First-principles data

DFT (PBEsol) gives NiAg₃ (Pmm2, #25) (remark: doubtful) an average band velocity magnitude at E_F of 4.462 10⁵ m/s.